Computed values

* cubic Nb-Co compound NbCo (Pm-3m), transition: Curie: r²SCAN disordered spins mean-field estimate of the Curie point from a disordered-spin calculation 542 K